| compound | case | theory | remark | IR band intensity per simulation cell (electric field along the surface normal) [km/mol] |
|---|---|---|---|---|
| (101)-oriented alpha-cristobalite SiO2 with 4.9 Q3 Si-OH surface sites per nm² | band of the antisymmetric C-H stretch of CH3 bonded to Si (4 modes per cell) at the reacting site after the step O-H* + SiMe3(NC4H8) → O-SiMe2(NC4H8)* + CH4, 1.6 nm² cell | PBEsol | not checked against measurements; the product may have lower forms | 3.3 |